Simulation summary

## RuPtCuAl₆ [P4mm]
DFT (LDA) results
remark: doubtful: it includes the strain energy of another functional's geometry
E_f: -0.4 eV per atom

## Mo₄Ag₃O₁₂ [Im3̄]
SevenNet-0 (machine-learned potential) results
average volume per atom: 13 Å³/atom

## GeSi5N8 [F-43m]
WC results
average volume per atom: 9 Å³/atom

## ZrPtSi [Pnma], [100] axis strained uniaxially by +3.6%
DFT-r2SCAN results
largest Pt–ligand distance in the first coordination shell: 2.671 Å
avg. transverse strain ε_T: -0.978 %

## AuCo₂Sn₂ [Pmma], using the CuCo₂Sn₂ cell parameters
DFT-r2SCAN results
density of states within about 0.2 eV of the Fermi energy: 0.434 states/eV per atom
spin polarisation of the electronic states near the Fermi level: -7.56 %
largest atomic spin magnetic moment: 0.767 μB

## ScIn3S6 [R32], R32 order with 38% unlike pairs
HSE12s results
remark: doubtful: it includes the strain energy of another functional's geometry
energy relative to the R3 ordering: 0.215 meV/atom

## BaPbCoGe2 [I4mm]
optB88-vdW results
density of states within about 0.2 eV of the Fermi energy: 0.629 states/eV per atom

## Ni₇Mg [Fm3̄m], (001) in-plane biaxial strain of +0.5%
EAM (force field) results
E_strain: 0.196 meV/atom
average in-plane normal stress (+ tensile, − compressive): 0.484 GPa

## NiCu [C2]
EAM (force field) results
average volume per atom: 11 Å³/atom

## SnPtO₄ [Cmmm], (100) in-plane biaxial strain of +1.5%
HSEsol results
average volume per atom: 11 Å³/atom

## SrTeWO₆ [P3]
DFT-r2SCAN results
Voigt–Reuss–Hill shear modulus: 26.22 GPa
Young's modulus E in the Hill approximation: 67.79 GPa
elastic constant C11: 131.2 GPa
elastic constant C12: 79.87 GPa
elastic constant C13: 28.80 GPa

## B₂Se₃ [P3₁21]
MACE-MPA-0+D3(BJ) (machine-learned potential) results
average volume per atom: 21 Å³/atom

## Ag₂Cr₂O₇ [C2/m]
DFT-HSE06 results
theoretical smallest valence-to-conduction band gap at the same k-point: 1.973 eV

## AgCl₃ [R3̄m]
PBEsol0 results
theoretical VBM–CBM gap: 2.7 eV

## IrCu₁₁ [C2/m]
DFT-PBEsol results
bulk elastic modulus: 182 GPa

## La₃AsS₃ [P2₁/m], [001] axis strained uniaxially by -0.8%
MACE-MPA-0+D3(BJ) (machine-learned potential) results
E_strain: 0.404 meV/atom
axial stress under uniaxial loading (tensile positive): -0.567 GPa

## BiMoN3 [Ama2]
PET-OMAD-S (machine-learned potential) results
average volume per atom: 16 Å³/atom

## C₄H₉AsO₄S [Pc]
r²SCAN+D3(BJ) results
average volume per atom: 11 Å³/atom

## Li2HgSnS2Se2 [Fmm2]
DFT-HSE06 results
theoretical smallest valence-to-conduction band gap at the same k-point: 1.948 eV
Voigt–Reuss–Hill shear modulus: 16.24 GPa
Young's modulus E in the Hill approximation: 42.47 GPa
ν_VRH: 0.307
longitudinal sound velocity v_l (polycrystalline): 3.520 km/s
transverse sound velocity v_t of the polycrystalline aggregate: 1.857 km/s

## Sc₂ZrPd [P4/mmm], (001) in-plane biaxial strain of -0.5%
DFT-r2SCAN results
remark: doubtful: the average over energy may be far from the value at the Fermi level itself, and can even change the other way
density of states within about 0.2 eV of the Fermi energy: 1.066 states/eV per atom

## LaSc₅SiSe₃S₂ [Cm]
PET-OMat-S (machine-learned potential) results
Voigt–Reuss–Hill shear modulus: 41.82 GPa
Young's modulus E in the Hill approximation: 106.4 GPa
ν_VRH: 0.272
longitudinal sound velocity v_l (polycrystalline): 5.426 km/s
transverse sound velocity v_t of the polycrystalline aggregate: 3.036 km/s
elastic-constant Debye temperature T_D: 363.9 K

## InScZnO₄ [R3m]
DFT-r2SCAN results
E_f: -2.5 eV per atom

## Hf₃AlP [Cmcm]
r²SCAN+SOC results
remark: doubtful: it includes the strain energy of another functional's geometry
E_f: -0.7 eV per atom

## Cs₂CuF₄ [I4/mmm]
DFT-r2SCAN results
average volume per atom: 19 Å³/atom

## delafossite ScCuO2 [R-3m], +1.5% biaxial strain in the (11-20) plane
DFT-r2SCAN results
remark: doubtful
directionally averaged hole effective mass (harmonic mean): 1.025 m_0

## InAl5As3P3 [P3m1], at 6 GPa
DFT-PBEsol results
average volume per atom: 21 Å³/atom

## V₅Pd [C2/m], -2.25% equibiaxial strain in (001), other strain components zero
DFT-r2SCAN results
density of states within about 0.2 eV of the Fermi energy: 0.794 states/eV per atom
E_strain: 20.49 meV/atom
average in-plane normal stress (+ tensile, − compressive): -11.51 GPa

## Nb₂Hf₂S₇Te [Pm]
DFT (LDA) results
density of states within about 0.4 eV of the Fermi energy: 0.627 states/eV per atom

## V8Ni [I4/mmm]
DFT-HSE06 results
theoretical VBM–CBM gap: 0.0 eV

## MgGa [C2/m]
DFT-r2SCAN results
density of states within about 0.2 eV of the Fermi energy: 0.341 states/eV per atom
⟨v_F⟩: 11.28 10⁵ m/s

## Ba₂TaGeO₆ [P4/mmm]
DFT-HSE06 results
bulk elastic modulus: 120 GPa

## Y₃GaO [Pm3̄m]
DFT-HSE06 results
theoretical VBM–CBM gap: 0.0 eV